First-principles data

According to HSE06, CuAgHgSiS4 in I-4 has a calculated minimum vertical band gap of 1.579 eV. According to M05-2X, CSi5 in C222 (+3% biaxial strain in the (010) plane) has a calculated minimum vertical band gap of 2.525 eV.